Calculated properties

| formula | symmetry | functional | Re εr at 633 nm wavelength | Im(ε) at 633 nm |
|---|---|---|---|---|
| tetragonal CuAl2Se4 | #111 | r²SCAN | 3.4 | 1.6 |
| hexagonal ErNiAl | #189 | r²SCAN | 4.5 | 19 |
| Sc4Ga5Al | P4/m | r²SCAN | 2.1 | 22 |
| tetragonal LuRu4B4 | #142 | r²SCAN | 6.7 | 29 |
| tetragonal Ru2HfIn | #123 | r²SCAN | 12 | 16 |
| tetragonal TaNb4Si3 | #140 | r²SCAN | 1.6 | 24 |
| orthorhombic Y3Mg2Pt3In | #38 | r²SCAN | -0.92 | 15 |
| cubic Mn2MoAl | #225 | r²SCAN | 8.9 | 18 |
| tetragonal GaSn2Sb | #122 | r2SCAN+rVV10 | 12 | 15 |
| tetragonal Y4AgIn3 | #123 | r²SCAN | -1.2 | 22 |
| hexagonal TaPdCu | #187 | r²SCAN | 7.1 | 24 |
| cubic ScMgCu4 | #216 | r²SCAN | -9.8 | 17 |
| La2Ga3 | Cmcm | r²SCAN | 5.3 | 19 |
| monoclinic Pt4Ge2Bi3 | #12 | r²SCAN | -3.9 | 27 |
| orthorhombic YSc2Cu4Ge4 | #71 | r²SCAN | 9.9 | 21 |
| Pd15Cu4Au | P4/mmm | r²SCAN | -13 | 18 |
| hexagonal CaPt2In | #194 | r²SCAN | -4.6 | 11 |
| hexagonal UCoGe | #194 | r²SCAN | 8.0 | 28 |
| monoclinic SrAu6Ga2 | #12 | r²SCAN | -13 | 16 |
| monoclinic Ca2IrSi2 | #12 | r²SCAN | 6.2 | 14 |
| orthorhombic BaGa | #62 | r²SCAN | 4.0 | 19 |
| tetragonal Tl2AgCuSe4 | #82 | r2SCAN+rVV10 | 3.5 | 8.3 |
| monoclinic Sn3AsSCl | #11 | r2SCAN+rVV10 | 15 | 18 |
| tetragonal CaCoIrB2 | #119 | r²SCAN | 2.2 | 12 |